{"compound": "HfO2 (hafnium oxide)", "space_group": "Pca21", "system": "Ti replacing Hf (Ti_Hf), energetically preferred configuration in each charge state", "method": "DFT (r2SCAN)", "remark": "not checked against measurements", "minimum principal component of the elastic dipole tensor for q = 0 (positive = expansive) [eV]": -7.6, "intermediate eigenvalue of the elastic dipole tensor in charge state 0 (positive for lattice expansion) [eV]": -5.7, "maximum eigenvalue of the elastic dipole tensor Pij for q = 0 (positive = expansive) [eV]": -3.4}